We ran PBE saddles and defect formation energies, linear in coverage on Ag(0.8% Sc) with Σ5(310) grain boundaries and 25 nm grain size and found that its activation energy of silver at the annealed coverage is 0.820 eV. We ran VASP (PBEsol) with Borisov's relation on Ag(0.6% Sn) with Σ5(310) grain boundaries and 25 nm grain size and found that its activation energy of silver at the annealed coverage is 0.335 eV, its solute left in the grains is 0.546 at% and its segregation energy is -0.178 eV. When Ag(0.08% Sb) with Σ5(310) grain boundaries and 40 nm grain size is calculated with our DFT code (PBE) with saddles, the activation energy of silver at the annealed coverage is 0.428 eV, the solute left in the grains is 0.015 at% and the segregation energy is -0.432 eV. When Ag with 0.08% Sn, 40 nm grains and Σ5(310) boundaries is calculated with PBE saddles and defect formation energies, linear in coverage, the activation energy of silver at the annealed coverage is 0.346 eV. When Ag–0.12% Sb with a grain size of 80 nm and Σ5(100) twist grain boundaries is calculated with PBE saddles and defect formation energies, linear in coverage, the activation energy of silver at the annealed coverage is 0.581 eV.